Calculations on neutral interstitial hydrogen in ScCu2O4 [I41/a] (28 atoms per supercell) with PBEsol yield a near-Fermi-level density of states (DOS, window half-width ≈ 0.4 eV) of 0.376 states/eV per atom, a spin polarization near EF of 23.56 %, a total spin magnetic moment of the cell of 4.252 μ_B and a largest on-site spin moment of 0.471 μ_B.

With BLYP, we obtain for the Nb2MnPd(110) surface [P4/mmm] (film thickness 4.1 Å) a near-Fermi-level density of states (DOS, window half-width ≈ 0.2 eV) of 1.077 states/eV per atom.

Calculations on a neutral missing cesium atom in CsNi2F6 [I41/amd] (vs. pure elements, 36 atoms/cell) with HSE06 (remark: doubtful: it includes the strain energy of another functional's geometry) yield a formation energy of 5.94 eV.

With MACE-MPA-0 (machine-learned potential), we obtain for neutral antisite zinc on the gallium sublattice in MgAg3ZnGa [P21/m] (vs. pure elements, 36 atoms/cell) a formation energy of 0.01 eV.